r2SCAN meta-GGA gives La2TaN3 (C2/c, no. 15) a particle elongation (Gibbs–Wulff construction) of 1.02, an ECS flatness of 1.04, a surface area fraction of the dominant form on the equilibrium crystal shape of 19 %, a Wulff-averaged surface energy of 1.158 J m⁻², an energy of formation of a 5 nm nanocrystal of -1.357 eV atom⁻¹ and a Wulff crystal sphericity of 0.93.
r2SCAN+rVV10 predicts that Rb2PrCl5 (Pnma) has a particle elongation (Gibbs–Wulff construction) of 1.03, an ECS flatness of 1.077, a surface area fraction of the dominant form on the equilibrium crystal shape of 26 %, a Wulff-averaged surface energy of 0.31 J m⁻², an energy of formation of a 5 nm nanocrystal of -2.507 eV atom⁻¹ and a Wulff crystal sphericity of 0.94.
r2SCAN meta-GGA predicts that epsilon-tantalum mononitride (P-62m, no. 189) has a particle elongation (Gibbs–Wulff construction) of 1, an ECS flatness of 1.223, a surface area fraction of the dominant form on the equilibrium crystal shape of 52 %, a Wulff-averaged surface energy of 2.77 J m⁻², an energy of formation of a 5 nm nanocrystal of -1.110 eV atom⁻¹ and a Wulff crystal sphericity of 0.95.
r2SCAN meta-GGA gives full-Heusler Co2MnGe a particle elongation (Gibbs–Wulff construction) of 1, an ECS flatness of 1, a Wulff-averaged surface energy of 2.125 J m⁻², an energy of formation of a 5 nm nanocrystal of -0.078 eV atom⁻¹ and a Wulff crystal sphericity of 0.94.
r2SCAN meta-GGA gives μ-Nb6Fe7 (R-3m, no. 166) a particle elongation (Gibbs–Wulff construction) of 1, an ECS flatness of 1, a surface area fraction of the dominant form on the equilibrium crystal shape of 29 %, a Wulff-averaged surface energy of 2.67 J m⁻², an energy of formation of a 5 nm nanocrystal of 0.263 eV atom⁻¹ and a Wulff crystal sphericity of 0.98.
r2SCAN+rVV10 gives Sr2TaO4 (I4/mmm, no. 139) a particle elongation (Gibbs–Wulff construction) of 1, an ECS flatness of 1.46, a surface area fraction of the dominant form on the equilibrium crystal shape of 42 %, a Wulff-averaged surface energy of 0.732 J m⁻², an energy of formation of a 5 nm nanocrystal of -3.033 eV atom⁻¹ and a Wulff crystal sphericity of 0.87.
r2SCAN+rVV10 gives HfZr (P4/mmm) a particle elongation (Gibbs–Wulff construction) of 1.01, an ECS flatness of 1, a Wulff-averaged surface energy of 1.92 J m⁻², an energy of formation of a 5 nm nanocrystal of 0.419 eV atom⁻¹, a Wulff crystal sphericity of 0.97 and a proportion of the equilibrium crystal habit covered by {001} faces of 12.9 %.
r2SCAN meta-GGA gives Rb2CuF5 (P4/mmm, no. 123) a particle elongation (Gibbs–Wulff construction) of 1, an ECS flatness of 1.12, a surface area fraction of the dominant form on the equilibrium crystal shape of 42 %, a Wulff-averaged surface energy of 0.282 J m⁻², an energy of formation of a 5 nm nanocrystal of -2.403 eV atom⁻¹ and a Wulff crystal sphericity of 0.92.
In experiments on Al2O3 (phase not stated), the mean surface energy is 0.905 J/m² (face). r2SCAN meta-GGA predicts that theta-aluminium oxide (remark: with most of the surface rearranged) has a particle elongation (Gibbs–Wulff construction) of 1.1, an ECS flatness of 1.41, a surface area fraction of the dominant form on the equilibrium crystal shape of 47 %, a Wulff-averaged surface energy of 1.05 J m⁻², an energy of formation of a 5 nm nanocrystal of -3.197 eV atom⁻¹ and a Wulff crystal sphericity of 0.813.
r2SCAN+rVV10 gives Tl3Ca4O9 (C2/m, no. 12) a particle elongation (Gibbs–Wulff construction) of 1.19, an ECS flatness of 1.045, a Wulff-averaged surface energy of 0.96 J m⁻², an energy of formation of a 5 nm nanocrystal of -1.898 eV atom⁻¹ and a Wulff crystal sphericity of 0.90.
r2SCAN meta-GGA predicts that Hf8N5 (P-4m2) has a particle elongation (Gibbs–Wulff construction) of 1, an ECS flatness of 1.02, a surface area fraction of the dominant form on the equilibrium crystal shape of 54 %, a Wulff-averaged surface energy of 1.861 J m⁻², an energy of formation of a 5 nm nanocrystal of -1.246 eV atom⁻¹ and a Wulff crystal sphericity of 0.87.
r2SCAN meta-GGA predicts that HfSnO4 (Cmmm, no. 65) has a particle elongation (Gibbs–Wulff construction) of 1.19, an ECS flatness of 1.125, a surface area fraction of the dominant form on the equilibrium crystal shape of 37 %, a Wulff-averaged surface energy of 1.49 J m⁻², an energy of formation of a 5 nm nanocrystal of -2.660 eV atom⁻¹ and a Wulff crystal sphericity of 0.93.